formula; symmetry; system; theory; remark; result
Ba₄P₂O(111) surface; Cmce, #64; -; r²SCAN+rVV10; -; specific surface energy 0.62 J m-2
X2-Y₂SiO₅(312̄) surface; -; -; DFT (r2SCAN); -; specific surface energy 1.31 J m-2
Ba₂Sn₃Sb₆(001) surface; Pnma, #62; -; DFT (r2SCAN); on (001), next to Sb and Sn; E_ads(dissociated H₂, adjacent fragments, r2SCAN) 0.29 eV
orthorhombic Mn₃V₂O₈; -; -; r²SCAN+U; -; "rigidity modulus 50 GPa; modulus of elasticity in tension 132 GPa"
Ag3NSeO3; R3c; (11-20) surface; DFT (r2SCAN); -; specific surface energy 0.48 J m-2
NaSr2Si3O8(OH); P-1; -; TASK; -; calculated band gap 7.32 eV
WSeS; P3̄m1, #164; H interstitial (Hᵢ); the study of a defect in HSE06 (with r²SCAN+rVV10's lattice and size correction); -; "defect acceptor charge transition level (CTL) relative to EV from the HSE06 hybrid functional 1.26 eV; deepest defect transition level measured from the nearer of the VBM and CBM (HSE06) 0.36 eV; interstitial H donor level below the CBM (HSE06) 0.36 eV; formation energy of interstitial H⁺ at the valence band maximum (HSE06, relative to H₂ gas) 1.40 eV"
Sc₃PN(011) surface; Cmcm, #63; -; DFT (r2SCAN); -; workfunction 3.30 eV
Hg₂Ge₂AsP₃; C2, #5; H interstitial (Hᵢ); a hydrogen-like model (on r²SCAN's band mass); a hydrogen-like estimate; "donor level below the CBM (HSE06) 0.00 eV; deepest defect transition level measured from the nearer of the VBM and CBM (HSE06) 0.00 eV"
fcc Fe(111) surface; Fm3̄m, #225; -; RPBE; -; "energy of hydrogen adsorption with the revised Perdew–Burke–Ernzerhof (RPBE) functional -0.58 eV; energy of nitrogen adsorption with the revised Perdew–Burke–Ernzerhof (RPBE) functional -0.82 eV; RPBE adsorption energy of H relative to that of N 0.24 eV"
In4SeS5; Imma; -; DFT (r2SCAN); -; magnetic moment per atom 0.00 μ_B/atom
Y₃Cu₂Ga₉(031) surface; Immm, #71; -; DFT (r2SCAN); -; workfunction 3.73 eV